First-principles data

## Ba5 Ga1 Mg4(101) surface in P4/mmm, #123, film thickness 8.1 Å
DFT-PBEsol results
calculated band gap E_g: 0.00 eV

## Rh3In in P63/mmc
DFT (r2SCAN) results
D(E) averaged from about 0.4 eV below to about 0.4 eV above E_F: 0.912 states/eV per atom

## Pt1 Se1 Te1 in C2/m, #12, neutral Te on the Se site (TeSe) (site 2 of 2), supercell size: 36 atoms
rVV10 results
D(E) averaged from about 0.4 eV below to about 0.4 eV above E_F: 0.375 states/eV per atom

## Al3 Y4 Zn3 in Amm2, #38
PET-MAD-S 1.6 (machine-learned potential) results
bulk modulus B_0: 60 GPa

## Br3 Fe1 Tl1 in Pnma, #62
TM results
calculated band gap E_g: 0.00 eV

## ScSbS3 in P21/m
RS-DDH+SOC results
calculated band gap E_g: 1.38 eV

## chalcopyrite MgSiP2 in I-42d
hybrid DFT (HSE06) results
lattice constant a: 5.711 angstrom
unit cell dimension c: 10.16 angstrom
observed: a = 5.718 Å (chalcopyrite, 298 K)

## Co4 Fe1 Ga5(101) surface in P4/mmm, #123, film thickness 11.1 Å
DFT-PBEsol results
workfunction: 4.23 eV